Calculated properties

HSE06 ΔSCF on r²SCAN geometries gives the boron–chlorine complex (B_C–Cl_C) in 4H-SiC (P6₃mc) (4H polytype, charge +2, on the C site with 4 Si at 1.88 to 1.90 Å and the C site with 4 Si at 1.89 Å, atom: B with 4 Si at 1.85 to 1.94 Å, part of the defect) (remark: such values missed their lab check, which had only other elements) a ΔEB(B 1s) relative to B_Si (q = -1) of -2.54 eV.

PBEsol ΔSCF on r²SCAN+rVV10 geometries predicts that a B atom (bonded to 3 Cl, and to O of the surface) of intact adsorbed BCl3 on AlN(0001), with OH on three in four of the top Al atoms and H2O on the rest (coverage 1.00 per nm²) (remark: not checked against measurements; the slab has an unscreened polarization field; the surface is metastable, as it has a lower form; a bond of the surface opens) has a B 1s chemical shift referenced to the boron atom bonded to 3 Cl in the free BCl₃ molecule of -2.45 eV.